Simulation summary

## amorphous In-Ga-Zn-O (In:Ga:Zn = 2:2:1), H atom (of a hydroxyl; nearest O at 0.972 and 2.03 Å; its O has Ga at 1.88 Å (which has 4 O), In at 2.13 Å (5 O)) at interstitial H (charge -1; as a hydroxyl; nearest metals Ga at 2.3 Å, In at 2.7 Å, Ga at 2.9 Å, In at 2.9 Å and Ga at 2.9 Å)
LAK on r2SCAN geometries results
remark: such values missed their lab check, which had only other elements; a learned potential made the glass; metals trap two of the electrons, and in HSE06 such forms are almost never as stable as charge +1
C_Q(²H): 0.277 MHz
EFG tensor asymmetry: 0.09

## amorphous In-Ga-Zn oxide (In:Ga:Zn = 4:2:3), H atom (neighbours In at 1.83 Å (which has 5 O), In at 2.16 Å (5 O); nearest O at 2.43 and 2.79 Å) at an O vacancy holding one H (charge +1; as H on metal; the missing O was bonded to 3 In; nearest metals In at 2.0 Å, In at 2.5 Å, Zn at 2.8 Å, In at 2.9 Å and In at 3.3 Å)
LAK on r2SCAN geometries results
remark: such values missed their lab check, which had only other elements; a learned potential made the glass
C_Q(²H): 0.055 MHz
EFG tensor asymmetry: 0.18

## amorphous In-Ga-Zn-O (In:Ga:Zn = 5:1:6), H atom (neighbours Zn at 1.58 Å (which has 3 O), In at 2.24 Å (3 O); nearest O at 2.40 and 2.73 Å) at an O vacancy holding one H (charge -1; as H on metal; the missing O was bonded to 2 In and 2 Zn; nearest metals Zn at 1.8 Å, In at 2.0 Å, Zn at 2.3 Å, In at 2.7 Å and In at 3.7 Å)
HSE06 on r2SCAN geometries results
remark: such values missed their lab check, which had only other elements; a learned potential made the glass; it may ionize in a larger cell; metals trap two of the electrons, and in HSE06 such forms are almost never as stable as charge +1
C_Q(²H): 0.058 MHz
EFG tensor asymmetry: 0.30

## a-InGaZnO4 model prepared by cooling at 3 K/ps, H atom (neighbours Ga at 1.65 Å (which has 3 O), In at 2.02 Å (5 O); nearest O at 2.58 and 2.66 Å) at an O vacancy holding one H (charge +1; as H on metal; the missing O was bonded to 2 In and 1 Ga; nearest metals Ga at 1.9 Å, In at 2.0 Å, In at 2.4 Å, Ga at 3.3 Å and Zn at 3.4 Å)
r2SCAN results
remark: such values missed their lab check, which had only other elements; a learned potential made the glass
C_Q(²H): 0.065 MHz
EFG tensor asymmetry: 0.34

## amorphous In-Ga-Zn oxide (In:Ga:Zn = 3:1:1), H atom (of a hydroxyl; nearest O at 0.982 and 1.79 Å; its O has Zn at 2.07 Å (which has 5 O), Zn at 2.24 Å (4 O), In at 2.27 Å (6 O)) at interstitial H (charge -1; as a hydroxyl; nearest metals Zn at 2.3 Å, Zn at 2.4 Å, Ga at 2.5 Å, Ga at 2.6 Å and In at 2.6 Å)
HSE06 on r2SCAN geometries results
remark: such values missed their lab check, which had only other elements; a learned potential made the glass; it may ionize in a larger cell; metals trap two of the electrons, and in HSE06 such forms are almost never as stable as charge +1
C_Q(²H): 0.240 MHz
EFG tensor asymmetry: 0.05

## amorphous In-Ga-Zn-O (In:Ga:Zn = 4:1:1), H atom (of a hydroxyl; nearest O at 1.007 and 1.61 Å; its O has Ga at 1.85 Å (which has 4 O), In at 2.16 Å (4 O)) at an O vacancy holding two H (charge +2; as one H on metal and a hydroxyl; the missing O was bonded to 2 In, 1 Ga and 1 Zn; nearest metals In at 1.6 Å, Ga at 2.4 Å, In at 2.5 Å, Zn at 2.8 Å and In at 3.7 Å)
HSE06 on r2SCAN geometries results
remark: such values missed their lab check, which had only other elements; a learned potential made the glass
C_Q(²H): 0.179 MHz
EFG tensor asymmetry: 0.14

## amorphous In-Ga-Zn-O (In:Ga:Zn = 2:1:2), H atom (neighbours In at 1.70 Å (which has 4 O), In at 2.11 Å (5 O); nearest O at 2.26 and 2.40 Å) at an O vacancy holding one H (charge -1; as H on metal; the missing O was bonded to 3 In and 1 Ga; nearest metals Ga at 1.6 Å, In at 2.2 Å, In at 2.4 Å, In at 2.5 Å and Ga at 3.4 Å)
HSE06 on r2SCAN geometries results
remark: such values missed their lab check, which had only other elements; a learned potential made the glass; it may ionize in a larger cell; metals trap two of the electrons, and in HSE06 such forms are almost never as stable as charge +1; includes a lasting rearrangement of the glass
C_Q(²H): 0.072 MHz
EFG tensor asymmetry: 0.15

## a-In-Ga-O (cation ratio In:Ga = 1:1), H atom (of a hydroxyl; nearest O at 1.002 and 1.55 Å; its O has Ga at 1.88 Å (which has 4 O), Ga at 1.96 Å (6 O)) at interstitial H (charge -1; as a hydroxyl; nearest metals Ga at 2.4 Å, Ga at 2.4 Å, Ga at 2.6 Å, In at 2.9 Å and In at 3.1 Å)
LAK on r2SCAN geometries results
remark: such values missed their lab check, which had only other elements; a learned potential made the glass; it may ionize in a larger cell; metals trap two of the electrons, and in HSE06 such forms are almost never as stable as charge +1; includes a lasting rearrangement of the glass
C_Q(²H): 0.173 MHz
EFG tensor asymmetry: 0.12

## a-In-Zn-O (cation ratio In:Zn = 1:3), H atom (neighbours Zn at 1.76 Å (which has 3 O), In at 1.85 Å (5 O); nearest O at 2.54 and 2.71 Å) at an O vacancy holding two H (charge +2; as one H on metal and a hydroxyl; the missing O was bonded to 3 In and 1 Zn; nearest metals Zn at 2.1 Å, In at 2.1 Å, In at 2.2 Å, In at 2.7 Å and Zn at 2.8 Å)
HSE06 on r2SCAN geometries results
remark: such values missed their lab check, which had only other elements; a learned potential made the glass
C_Q(²H): 0.054 MHz
EFG tensor asymmetry: 0.48

## amorphous In-Ga-Zn-O (In:Ga:Zn = 1:1:2), H atom (of a hydroxyl; nearest O at 1.033 and 1.51 Å; its O has Ga at 1.88 Å (which has 4 O), Zn at 2.03 Å (3 O), In at 2.30 Å (6 O)) at interstitial H (charge -1; as a hydroxyl; nearest metals Ga at 2.3 Å, Zn at 2.4 Å, Zn at 2.5 Å, Ga at 2.6 Å and In at 2.8 Å)
HSE06 on r2SCAN geometries results
remark: such values missed their lab check, which had only other elements; a learned potential made the glass; metals trap two of the electrons, and in HSE06 such forms are almost never as stable as charge +1; includes a lasting rearrangement of the glass
C_Q(²H): 0.128 MHz
EFG tensor asymmetry: 0.04

## amorphous In-Ga-Zn oxide (In:Ga:Zn = 2:3:1), H atom (neighbours Ga at 1.69 Å (which has 4 O), In at 1.93 Å (5 O); nearest O at 2.55 and 2.64 Å) at an O vacancy holding one H (charge -1; as H on metal; the missing O was bonded to 1 In and 2 Ga; nearest metals Ga at 2.0 Å, In at 2.1 Å, Ga at 2.2 Å, Ga at 2.6 Å and Ga at 3.4 Å)
LAK on r2SCAN geometries results
remark: such values missed their lab check, which had only other elements; a learned potential made the glass; it may ionize in a larger cell; metals trap two of the electrons, and in HSE06 such forms are almost never as stable as charge +1
C_Q(²H): 0.072 MHz
EFG tensor asymmetry: 0.21

## amorphous In-Ga-Zn-O (In:Ga:Zn = 1:1:4), H atom (neighbours Zn at 1.63 Å (which has 3 O), Zn at 1.98 Å (4 O); nearest O at 2.72 and 2.72 Å) at interstitial H (charge -1; as H on metal; nearest metals Zn at 1.6 Å, Zn at 2.0 Å, Zn at 2.5 Å, Zn at 2.7 Å and Zn at 3.1 Å)
LAK on r2SCAN geometries results
remark: such values missed their lab check, which had only other elements; a learned potential made the glass; usually not the lowest form at this charge
C_Q(²H): 0.055 MHz
EFG tensor asymmetry: 0.31

## amorphous In2O3, H atom (of a hydroxyl; nearest O at 0.985 and 2.04 Å; its O has In at 2.24 Å (which has 6 O), In at 2.27 Å (6 O)) at interstitial H (charge -1; as a hydroxyl; nearest metals In at 2.6 Å, In at 2.7 Å, In at 3.0 Å, In at 3.1 Å and In at 3.2 Å)
HSE06 on r2SCAN geometries results
remark: such values missed their lab check, which had only other elements; a learned potential made the glass; it may ionize in a larger cell; metals trap two of the electrons, and in HSE06 such forms are almost never as stable as charge +1; includes a lasting rearrangement of the glass
C_Q(²H): 0.241 MHz
EFG tensor asymmetry: 0.03

## amorphous In-Ga-Zn-O (In:Ga:Zn = 1:3:6), H atom (neighbours Ga at 1.66 Å (which has 3 O), Zn at 1.78 Å (3 O), Zn at 2.20 Å (3 O); nearest O at 2.70 and 2.72 Å) at an O vacancy holding two H (charge 0; as two H on metals; the missing O was bonded to 1 In, 1 Ga and 2 Zn; nearest metals Ga at 1.8 Å, Zn at 1.8 Å, Zn at 2.5 Å, In at 2.9 Å and Zn at 3.5 Å)
LAK on r2SCAN geometries results
remark: such values missed their lab check, which had only other elements; a learned potential made the glass; includes a lasting rearrangement of the glass
C_Q(²H): 0.071 MHz
EFG tensor asymmetry: 0.31

## amorphous In-Ga-Zn oxide (In:Ga:Zn = 1:4:1), H atom (neighbours Ga at 1.67 Å (which has 4 O), Ga at 1.90 Å (4 O); nearest O at 2.42 and 2.44 Å) at an O vacancy holding one H (charge -1; as H on metal; the missing O was bonded to 3 Ga; nearest metals Ga at 1.8 Å, Ga at 2.0 Å, Ga at 2.3 Å, In at 2.8 Å and Ga at 2.9 Å)
r2SCAN results
remark: such values missed their lab check, which had only other elements; a learned potential made the glass; metals trap two of the electrons, and in HSE06 such forms are almost never as stable as charge +1; includes a lasting rearrangement of the glass
C_Q(²H): 0.075 MHz
EFG tensor asymmetry: 0.13

## amorphous In-Ga-Zn-O (In:Ga:Zn = 3:1:2), H atom (neighbours Zn at 1.70 Å (which has 3 O), Zn at 1.92 Å (3 O), Ga at 2.00 Å (4 O); nearest O at 2.57 and 2.68 Å) at an O vacancy holding two H (charge +2; as one H on metal and a hydroxyl; the missing O was bonded to 1 In, 1 Ga and 2 Zn; nearest metals Zn at 1.7 Å, Ga at 2.0 Å, Zn at 2.1 Å, In at 3.0 Å and Ga at 3.4 Å)
HSE06 on r2SCAN geometries results
remark: such values missed their lab check, which had only other elements; a learned potential made the glass; includes a lasting rearrangement of the glass
C_Q(²H): 0.045 MHz
EFG tensor asymmetry: 0.89

## a-In-Ga-O (cation ratio In:Ga = 1:2), H atom (of a hydroxyl; nearest O at 0.979 and 1.76 Å; its O has In at 2.10 Å (which has 5 O), In at 2.15 Å (6 O)) at interstitial H (charge -1; as a hydroxyl; nearest metals Ga at 2.5 Å, In at 2.6 Å, Ga at 2.7 Å, In at 2.7 Å and In at 3.5 Å)
r2SCAN results
remark: such values missed their lab check, which had only other elements; a learned potential made the glass; metals trap two of the electrons, and in HSE06 such forms are almost never as stable as charge +1; includes a lasting rearrangement of the glass
C_Q(²H): 0.242 MHz
EFG tensor asymmetry: 0.10

## a-Ga-Zn-O (cation ratio Ga:Zn = 1:2), H atom (neighbours Ga at 1.68 Å (which has 4 O), Zn at 1.71 Å (3 O); nearest O at 2.45 and 2.68 Å) at an O vacancy holding one H (charge +1; as H on metal; the missing O was bonded to 1 Ga and 3 Zn; nearest metals Ga at 1.8 Å, Zn at 1.9 Å, Zn at 2.4 Å, Zn at 3.0 Å and Zn at 3.2 Å)
r2SCAN results
remark: such values missed their lab check, which had only other elements; a learned potential made the glass
C_Q(²H): 0.075 MHz
EFG tensor asymmetry: 0.26

## a-In-Zn-O (cation ratio In:Zn = 5:1), H atom (neighbours Zn at 1.71 Å (which has 3 O), In at 1.79 Å (3 O); nearest O at 2.80 and 3.07 Å) at an O vacancy holding one H (charge +1; as H on metal; the missing O was bonded to 1 In and 2 Zn; nearest metals In at 1.8 Å, Zn at 2.1 Å, Zn at 2.7 Å, In at 3.6 Å and In at 3.6 Å)
HSE06 on r2SCAN geometries results
remark: such values missed their lab check, which had only other elements; a learned potential made the glass
C_Q(²H): 0.081 MHz
EFG tensor asymmetry: 0.14

## amorphous In-Ga-Zn-O (In:Ga:Zn = 5:1:3), H atom (neighbours Zn at 1.65 Å (which has 3 O), Zn at 1.65 Å (3 O); nearest O at 2.65 and 3.00 Å) at an O vacancy holding one H (charge -1; as H on metal; the missing O was bonded to 1 Ga and 2 Zn; nearest metals Zn at 2.0 Å, Zn at 2.0 Å, Ga at 2.1 Å, In at 2.6 Å and Ga at 3.3 Å)
r2SCAN results
remark: such values missed their lab check, which had only other elements; a learned potential made the glass; metals trap two of the electrons, and in HSE06 such forms are almost never as stable as charge +1
C_Q(²H): 0.086 MHz
EFG tensor asymmetry: 0.13

## amorphous In-Ga-Zn-O (In:Ga:Zn = 10:1:1), H atom (neighbours Zn at 1.82 Å (which has 5 O), In at 1.97 Å (5 O), In at 2.11 Å (6 O); nearest O at 2.44 and 2.49 Å) at interstitial H (charge -1; as H on metal; nearest metals Zn at 1.8 Å, In at 2.0 Å, In at 2.1 Å, Zn at 3.2 Å and In at 3.3 Å)
r2SCAN results
remark: such values missed their lab check, which had only other elements; a learned potential made the glass; usually not the lowest form at this charge
C_Q(²H): 0.040 MHz
EFG tensor asymmetry: 0.72

## a-In-Ga-O (cation ratio In:Ga = 3:1), H atom (of a hydroxyl; nearest O at 0.978 and 1.88 Å; its O has Ga at 1.91 Å (which has 5 O), Ga at 1.95 Å (5 O)) at interstitial H (charge +1; as a hydroxyl; nearest metals Ga at 2.4 Å, In at 2.5 Å, Ga at 2.5 Å, In at 2.6 Å and In at 3.3 Å)
LAK on r2SCAN geometries results
remark: such values missed their lab check, which had only other elements; a learned potential made the glass
C_Q(²H): 0.243 MHz
EFG tensor asymmetry: 0.10

## a-In-Zn-O (cation ratio In:Zn = 2:1), H atom (neighbours In at 1.85 Å (which has 4 O), In at 1.97 Å (3 O); nearest O at 2.43 and 2.56 Å) at an O vacancy holding one H (charge -1; as H on metal; the missing O was bonded to 3 In; nearest metals In at 1.5 Å, In at 2.1 Å, In at 2.4 Å, Zn at 2.4 Å and In at 3.6 Å)
LAK on r2SCAN geometries results
remark: such values missed their lab check, which had only other elements; a learned potential made the glass; it may ionize in a larger cell; metals trap two of the electrons, and in HSE06 such forms are almost never as stable as charge +1; includes a lasting rearrangement of the glass
C_Q(²H): 0.054 MHz
EFG tensor asymmetry: 0.30

## amorphous In-Ga-Zn-O (In:Ga:Zn = 1:3:2), H atom (neighbours Ga at 1.65 Å (which has 4 O), Zn at 2.05 Å (4 O); nearest O at 2.65 and 2.68 Å) at interstitial H (charge -1; as H on metal; nearest metals Ga at 1.6 Å, Zn at 2.0 Å, Ga at 2.6 Å, Ga at 2.9 Å and Ga at 3.0 Å)
LAK on r2SCAN geometries results
remark: such values missed their lab check, which had only other elements; a learned potential made the glass; usually not the lowest form at this charge
C_Q(²H): 0.055 MHz
EFG tensor asymmetry: 0.15